Simulation summary

Q: What does ωB97M-V//ωB97X-D3(BJ) give for gaseous Co(EtCp)H (name: (ethylcyclopentadienyl)hydridocobalt) (remark: the doublet is spin-contaminated, so the true gap may differ much)?
A: The electronic energy of the doublet relative to the quartet is 0.64 eV.

Q: What does r2SCAN on HSE06 geometries give for arsenic on the nitrogen site (As_N) in wurtzite AlN (charge +2, spin 1, about Cs symmetry, nucleus: N with 4 Al at 1.85 to 1.91 Å, 3.13 Å from the atom with the most spin, mean of 2 alike) (remark: in a test radical the isotropic part was over 25% off the all-electron value)?
A: The isotropic ¹⁴N hyperfine coupling a is 5.41 MHz and the axial ¹⁴N hyperfine coupling b (A∥ = a + 2b) is 2.84 MHz.